How well do first-principles methods describe BN (F-43m)?

### Band gap
| source | value | notes |
|---|---|---|
| experiment | 6.4 eV | zincblende, 300 K, indirect |
| experiment | 6.5 eV | cubic, 300 K |
| dielectric-dependent hybrid r²SCAN | 6.68 eV | calculated |
| r²SCAN+rVV10 | 4.95 eV | calculated |
| HSE06 hybrid DFT | 5.79 eV | calculated |